Computed values

Crystal & Symmetry & Case & Method & Mean outward NN displacement Δr around the defect [angstrom] & Maximum atomic displacement in the host lattice [angstrom] \\
\hline
PtPdNi2 & Cm, monoclinic & neutral Pt vacancy, 36 atoms/cell & r²SCAN & -0.075 & 0.115 \\
Hf4NbN4 & I4/m, tetragonal & neutral Nb-on-Hf antisite, 36 atoms/cell & r²SCAN & 0.016 & 0.035 \\
Fe2NiGa & F-43m & neutral Ga-on-Fe antisite (next to 4 Fe and 4 Ni), 32-atom cell & GGA-PBEsol & 0.001 & 0.035 \\
Co2Cu2Al3 & Cm, monoclinic & neutral Co-on-Al antisite (next to 2 Al, 5 Co and 3 Cu), 35 atoms/cell & r²SCAN & -0.031 & 0.139 \\
Cu2SnS2Se & Cm, monoclinic & neutral Sn-on-Se antisite, 36 atoms/cell & r²SCAN & 0.111 & 0.348 \\
Ca2Ir4ZnGa3 & P-4m2, tetragonal & neutral Ga vacancy (4-fold site), 30 atoms/cell & GGA-PBEsol & -0.779 & 0.788 \\
chalcopyrite CuGaTe2 & - & neutral Cu vacancy, 32 atoms/cell & r²SCAN & -0.109 & 0.113 \\
LaZrNi2Ge2 & P-3m1, trigonal & neutral Ge vacancy, 24 atoms/cell & r²SCAN & 0.093 & 0.363 \\
W2MoN3 & C2, monoclinic & neutral N vacancy, 36 atoms/cell & r²SCAN & -0.024 & 0.097 \\
La6RuPt2Pd & R3 & neutral Pt vacancy (next to 6 La and 1 Ru), 30-atom cell & r²SCAN & 0.000 & 0.094 \\
Ti2Pt9In & P4/mmm, tetragonal & neutral Pt vacancy (site 3 of 4), 24 atoms/cell & r²SCAN & -0.042 & 0.077 \\
RuPtO4 & I41md, tetragonal & neutral Pt vacancy, 24 atoms/cell & r²SCAN & 0.120 & 0.236 \\
Hf3Co3Ga & Cmcm, orthorhombic & neutral Hf vacancy (6-fold site), 42 atoms/cell & r²SCAN & 0.043 & 0.116 \\
TaCu2Zn3 & P4/mmm, tetragonal & neutral Zn-on-Ta antisite, 24 atoms/cell & r²SCAN & -0.025 & 0.046 \\
Co2GaGe & Fm-3m, cubic & neutral Ge-on-Co antisite, 32 atoms/cell & r²SCAN & 0.120 & 0.139 \\
PtPd6Cu & P4/mmm, tetragonal & neutral Cu vacancy, 32 atoms/cell & r²SCAN & -0.018 & 0.021 \\